Al2TeSe2 (I41md) was studied in AFQMC on cohesion (with the RPA's size correction), where its cohesive energy by AFQMC equals 3.86 eV per atom and its share of the cohesive energy that comes from correlation equals 38 %.